Calculated properties

Al2 Ge1 S1 (space group I-42d, tetragonal) / PBEsol / softest optical mode frequency at q = 0 (negative if unstable): 87.60 cm^-1 / average electronic part of the relative permittivity: 10.65 / mean long-wavelength refractive index: 3.264
ordered CdBeS<sub>1.5</sub>Se<sub>0.5</sub> (space group Pmm2, orthorhombic) / r²SCAN / softest optical mode frequency at q = 0 (negative if unstable): 48.26 cm^-1 / average electronic part of the relative permittivity: 5.548 / mean long-wavelength refractive index: 2.355
BaCu<sub>2</sub>Al intermetallic (space group R-3m, rhombohedral) / LDA / softest optical mode frequency at q = 0 (negative if unstable): 62.74 cm^-1
HfVAl<sub>6</sub> intermetallic (space group P4/mmm, tetragonal) / HSE06 / softest optical mode frequency at q = 0 (negative if unstable): 137.3 cm^-1
ScNbFe<sub>4</sub> intermetallic (space group F-43m, cubic) / PBEsol / softest optical mode frequency at q = 0 (negative if unstable): 164.2 cm^-1
Bi1 In2 Ni4 Sb1 Ti4 (space group I-4, tetragonal), -1.5% (001) biaxial strain, out-of-plane dimension fixed / CHGNet 0.3.0 (machine-learned potential) / softest optical mode frequency at q = 0 (negative if unstable): 51.14 cm^-1
Ti<sub>4</sub>WCo<sub>5</sub> intermetallic (space group P4/mmm, tetragonal) / SevenNet-0 (machine-learned potential) / softest optical mode frequency at q = 0 (negative if unstable): 41.24 cm^-1
BaPd<sub>2</sub>Sn<sub>2</sub> intermetallic (space group C2/m, monoclinic), uniaxial strain ∥ [100]: +2.4%, transverse dimensions constant / r²SCAN / softest optical mode frequency at q = 0 (negative if unstable): 49.86 cm^-1
Ta<sub>2</sub>HfMoP<sub>4</sub> (tantalum hafnium molybdenum phosphide) (space group P3m1, trigonal) / PBEsol / softest optical mode frequency at q = 0 (negative if unstable): 99.76 cm^-1
ordered Si<sub>0.3</sub>Ge<sub>0.7</sub> (space group R3m, rhombohedral), under biaxial strain of +1% in the (0001) plane / PET-OMat-S (machine-learned potential) / softest optical mode frequency at q = 0 (negative if unstable): 48.07 cm^-1
Sc2InAlN4 (space group P3m1) / HSE06 / softest optical mode frequency at q = 0 (negative if unstable): 89.23 cm^-1
Ni<sub>2</sub>AlSi<sub>2</sub> (nickel aluminum silicide) (space group P-3m1, trigonal) / r²SCAN / softest optical mode frequency at q = 0 (negative if unstable): 101.6 cm^-1
Mg5 O1 Te4 (space group I-4m2, tetragonal) / MACE-MPA-0 (machine-learned potential) / softest optical mode frequency at q = 0 (negative if unstable): 21.95 cm^-1
Cu1 Na2 P1 S4 (space group I-42m, tetragonal) / PET-OMat-S (machine-learned potential) / softest optical mode frequency at q = 0 (negative if unstable): 49.32 cm^-1
Rb2AuCuSe2 (space group C2/m), +1% uniaxial strain along [100] / r²SCAN / softest optical mode frequency at q = 0 (negative if unstable): 27.21 cm^-1 / average electronic part of the relative permittivity: 4.427 / mean long-wavelength refractive index: 2.104
RbNa<sub>2</sub>LaI<sub>6</sub> (rubidium sodium lanthanum iodide) (space group R3, rhombohedral) / SevenNet-l3i5+D3(BJ) (machine-learned potential) / softest optical mode frequency at q = 0 (negative if unstable): 26.80 cm^-1
CsNbCl<sub>6</sub> (cesium niobium chloride) (space group R-3, rhombohedral), pressurized to 8 GPa / r²SCAN / softest optical mode frequency at q = 0 (negative if unstable): 85.43 cm^-1
Mg5PdZn (space group P4/mmm) / SG4 / softest optical mode frequency at q = 0 (negative if unstable): 99.08 cm^-1
Ag1 As2 In3 Te2 (space group P-4m2, tetragonal) / LDA / softest optical mode frequency at q = 0 (negative if unstable): 28.20 cm^-1
Mg<sub>2</sub>YSnN (magnesium yttrium tin nitride) (space group P4/mmm, tetragonal) / PET-OMat-S (machine-learned potential) / softest optical mode frequency at q = 0 (negative if unstable): 89.28 cm^-1
Co<sub>4</sub>Ga<sub>3</sub>Ge (cobalt gallium germanide) (space group P4/mmm, tetragonal), uniaxial [110] strain of +1% / PBEsol / softest optical mode frequency at q = 0 (negative if unstable): 72.00 cm^-1
H1 O4 Rb3 Se1 (space group P-43m, cubic), using the Cs<sub>3</sub>SeO<sub>4</sub>H cell parameters / LDA / softest optical mode frequency at q = 0 (negative if unstable): 50.64 cm^-1 / average electronic part of the relative permittivity: 2.581 / mean long-wavelength refractive index: 1.607 / refractive index difference n<sub>e</sub> − n<sub>o</sub>: 0.000
C2 F4 (space group P2<sub>1</sub>/c, monoclinic) / r2SCAN+D3(BJ) / softest optical mode frequency at q = 0 (negative if unstable): 53.38 cm^-1
NiAuCu<sub>2</sub> intermetallic (space group R3m, rhombohedral) / r²SCAN / softest optical mode frequency at q = 0 (negative if unstable): 60.79 cm^-1